| Crystal | Space group | Functional | Interband ε2 at 0.5 eV | Interband ε2 at 0.75 eV | Interband ε2 at 1 eV | Interband ε2 at 1.25 eV | Interband ε2 at 1.5 eV | Interband ε2 at 2 eV |
|---|---|---|---|---|---|---|---|---|
| ThAgSn | #194 | r2SCAN | 22 | 24 | 43 | 33 | 23 | 21 |